{"compound": "ditantalum pentoxide", "space_group": "No. 65", "method": "r2SCAN", "remark": "doubtful: it includes the strain energy of another functional's geometry", "total-energy difference E − E_I4/mmm [meV/atom]": -162.1}
{"compound": "cristobalite silicon(IV) oxide", "space_group": "No. 92", "method": "LAK", "remark": "doubtful: it includes the strain energy of another functional's geometry", "total-energy difference E − E_I4/mmm [meV/atom]": -19.65}
{"compound": "diniobium pentoxide", "space_group": "No. 59", "method": "PBE", "total-energy difference E − E_I4/mmm [meV/atom]": -101.8}